Calculated properties

Formula & Space group & System & lab value & Functional & Remark & Electron effective mass [m_e] \\
\hline
Ga5P2As2Sb & Cm & - & - & GLLB-SC & - & 0.07 \\
LiZnPO4 & I-4 & -1% uniaxial strain along [001] & - & GGA-PBEsol & - & 0.53 \\
PbSe & - & isolated sheet, uniaxial strain of +0.5% in the sheet plane, transverse to the shortest primitive vector & - & LDA & - & 0.11 \\
Sc$_3$Y$_2$Al$_3$N$_8$ & Cm & - & - & GGA-PBE & - & 0.46 \\
AlB5N6 & Amm2 & - & - & GFN1-xTB (tight binding) & doubtful: it relaxed to a cell whose proportions differ from the given one's by over 8% & 1.25 \\
TiGeSi2O8 & Immm & +2% biaxial strain in the (100) plane, other dimensions held & - & rSCAN & - & 1.10 \\
ordered In0.5Ga0.5AlO3 & Cm, No. 8 & - & - & PBEsol+D3(BJ) & - & 0.29 \\
Li$_2$TaNbO$_6$ & R3 & - & - & GGA-PBEsol & doubtful & 1.19 \\
Na$_3$SI & Pm-3m & - & - & r2SCAN+D4 & - & 0.30 \\
zinc-blende AlP & - & - & - & PW91 & - & 0.33 \\
ZnHfO$_3$ & R3c & - & - & GGA-PBEsol & - & 0.37 \\
KLaSn$_2$O$_6$ & Amm2 & +2% biaxial strain parallel to (010), zero out-of-plane strain & - & GGA-PBEsol & - & 0.15 \\
Cs$_2$CdSe$_2$O$_6$ & R-3m & ε$_{biax}$ = +1.5% in the (10-10) plane & - & MS2 & - & 0.66 \\
KAlF$_4$ & I-4m2 & - & - & PBE+SOC & - & 0.60 \\
AlBN$_2$ & P-4m2 & ε$_{biax}$ = +1% in the (100) plane & - & r²SCAN & - & 0.40 \\
CrBr$_3$ & R-3 & -1.5% biaxial strain parallel to (0001), zero out-of-plane strain & - & r2SCAN+rVV10 & doubtful & 1.74 \\
H$_{12}$CuSnN$_2$O$_6$ & P-1 & ε$_{biax}$ = +1.5% in the (100) plane & - & MS2 & doubtful & 3.89 \\
LuAl$_3$O$_6$ & R3 & - & - & GGA-PBE & - & 0.38 \\
wurtzite GaAs & P6$_3$mc & - & GaAs (zincblende, F-43m): electron mass 0.068 m_e & GGA-PBEsol & - & 0.03 \\
Ga4P3As & Cm & - & - & r2SCAN+D3(BJ) & doubtful & 0.28 \\
β-Cu$_2$HgI$_4$ & I-42m & uniaxial strain ε = -1.2% along [110] & - & GFN1-xTB (tight binding) & - & 0.22 \\
Ge$_2$SbGaS$_5$ & P3m1 & - & - & LDA & doubtful: the gap is so narrow that the bands may be inverted & 0.26 \\
PbFCl & P6$_3$/mmc & uniaxial strain ε = +1% along [0001] & - & SCAN & doubtful & 0.42 \\
In$_3$Ga$_3$WO$_{12}$ & R3 & - & - & GGA-PBE & - & 0.28 \\
K2NaGaAs2 & Ibam & -3% biaxial strain in the (001) plane, other dimensions held & - & SCAN & - & 0.77 \\
tetragonal LaOCl & P4/nmm & - & - & WC & - & 0.84 \\
Ge5Si7 & P3m1 & - & - & GGA-PBEsol & doubtful: the gap is so narrow that the bands may be inverted & 0.24 \\
Na$_2$InScO$_4$ & P-3m1 & - & - & GGA-PBEsol & - & 0.31 \\
ordered Ge$_{0.2}$Si$_{0.8}$ & R3m & uniaxial strain ε = +3% along [0001] & - & GFN1-xTB (tight binding) & - & 0.36 \\
defect chalcopyrite HgGa$_2$Se$_4$ & - & uniaxial strain ε = -0.75% along [001] & - & GGA-PBE & - & 0.11 \\
ordered Ge$_{1.5}$Sn$_{1.5}$N$_4$ & Pm & - & - & TPSS & - & 0.17 \\
SnGeF$_2$I$_2$ & R-3m & - & - & rev-vdW-DF2 & - & 0.55 \\